Computed values

formula & symmetry & system & theory & remark & work function Φ [eV] \\
\hline
CrB-type CaSi & Cmcm & (100) surface, 6.7 Å film & DFT (LDA) & - & 3.6 \\
GeSb$_2$Se$_4$ & - & neutral Se vacancy (site 3 of 4) in a sheet, cell size N$_{atoms}$ = 28 & DFT (LDA) & doubtful & 4.8 \\